Within r2SCAN ΔSCF, a boron atom occupying a beryllium lattice site paired with a fluorine atom occupying an oxygen lattice site in wurtzite BeO (charge -2, atom: F with 3 Be at 1.54 to 1.73 Å, part of the defect) (remark: such values missed their lab check, which had only other elements) is found to have a core-level F 1s binding-energy shift (relative to F on O's site at charge +1) of -3.43 eV, an initial-state part of the F 1s shift (relative to F on O's site at charge +1) of -3.48 eV and a final-state (screening) part of the F 1s shift (relative to F on O's site at charge +1) of 0.05 eV.
the gas-phase formation of Sn(CH3)Cl and In(CH3)2Cl from SnCl2 and In(CH3)3 via ligand exchange was studied in ωB97M-V//ωB97X-D3(BJ) (remark: not checked against measurements), where its reaction enthalpy at 298 K equals -6.3 kJ/mol, its Gibbs energy of reaction at 100 °C and 1 bar equals -5.6 kJ/mol, its Gibbs energy of reaction at 200 °C and 1 bar equals -5.6 kJ/mol, its Gibbs energy of reaction at 300 °C and 1 bar equals -5.6 kJ/mol and its Gibbs energy of reaction at 400 °C and 1 bar equals -5.6 kJ/mol.